[HISS] Cu₆Zn₆In (C2/m, no. 12): D(E) averaged from about 0.4 eV below to about 0.4 eV above EF = 0.157 states/eV per atom
[HSE] Cu₂InFeSe₄ (I4̄2m, no. 121), (100) surface plane, 5.6 Å thick: maximum site-projected spin moment = 3.703 μB
[GGA-PBEsol] LaYAuSi₃ (Fmmm, no. 69), neutral antisite silicon on the gold sublattice, 24-atom supercell, elemental reference states (remark: doubtful): formation energy = 1.09 eV
[GGA-PBEsol] ScIn₂AlN₄ (I4̄, no. 82): electron effective mass m* = 0.32 m_0
[r²SCAN] Co₃Si (P6₃/mmc, no. 194), ruthenium on the silicon site, on 1 of 6 sublattice sites: substitutional energy = 1.99 eV
[r²SCAN] Nb₉Mo₇ (Pm3̄m, no. 221), hafnium on the molybdenum site (site 2 of 3), on 1 of 14 sublattice sites: substitutional energy = 0.66 eV
[PET-OMat-S (machine-learned potential)] IrAsTe (Pmn2₁, no. 31), neutral antisite iridium on the tellurium sublattice, 24-atom supercell, elemental reference states: formation energy = 2.54 eV
[TM] Y₄BiTe₃ (I4/mmm, no. 139), neutral missing yttrium atom (next to 1 Bi and 5 Te), 40 atoms/cell: D(E) averaged from about 0.4 eV below to about 0.4 eV above EF = 0.480 states/eV per atom